| crystal | space group | case | functional | result |
|---|---|---|---|---|
| barium arsenide BaAs3 | C2/m, no. 12 | -1% [001] uniaxial strain | r²SCAN-L | near-Fermi-level density of states (DOS, window half-width ≈ 0.2 eV) 0.057 states/eV per atom |
| lithium zinc aluminum selenide LiZn2AlSe4 | I-4, no. 82 | in the unit cell of LiCd2AlSe4 | DFT (r2SCAN) | bulk modulus 31 GPa |